Computed values

Q: What does r2SCAN give for the neutral $\mathrm{V_{Mg}}$ defect in ordered Ba$_{2.5}$Sr$_{2.5}$Mg (C2/m, no. 12) (supercell of 36 atoms)?
A: The density of states within about 0.4 eV of the Fermi level is 1.364 states/eV per atom.

Task: estimate the r2SCAN result for the neutral $\mathrm{H_{i}}$ defect in AlNiTi$_{2}$ (P4/mmm, no. 123) (supercell of 32 atoms).
Answer: density of states within about 0.4 eV of the Fermi level 0.974 states/eV per atom